hcp Ru (21-31) twin boundary, Mo segregant, substitutional at a Ru site 1.6 Å from the GB plane, one solute per 0.93 nm²
functional: r²SCAN
remark: this method missed its lab check
segregation energy ΔE$_{seg}$ from a bulk Ru substitutional site (negative if bound): -0.14 eV